With r²SCAN+rVV10, we obtain for GaInS₃ [#1] a d_NN(Ga–S) of 2.21 angstrom and a d_NN(In–S) of 2.45 angstrom.